DFT results

[GGA-PBEsol] Ti2Zr2SiGe3Te4 [Fmm2, #42]: mean Si–neighbor distance (8 nearest neighbors) = 2.706 Å
[r²SCAN] Zr4SiGe7 [Cm, #8]: mean Si–neighbor distance (8 nearest neighbors) = 2.766 Å, mean Ge–neighbor distance (8 nearest neighbors) = 2.797 Å
[r²SCAN] Al4Ru6SiGe [C2/m, #12]: mean Si–neighbor distance (8 nearest neighbors) = 2.540 Å, mean Ge–neighbor distance (8 nearest neighbors) = 2.548 Å
[r²SCAN] Ga3V2Si [Fdd2, #43]: mean Si–neighbor distance (8 nearest neighbors) = 2.746 Å
[r²SCAN] GaV2Si3 [Fdd2, #43]: mean Si–neighbor distance (8 nearest neighbors) = 2.650 Å